* ordered PbS0.75Se0.25 (space group I4/mmm, tetragonal): hybrid DFT (HSE06) calculated band gap Eg 0.6 eV
* RuCo2NiSi8 (space group R3m), -3% uniaxial strain along [11-20]: DFT (r2SCAN) calculated band gap Eg 0.0 eV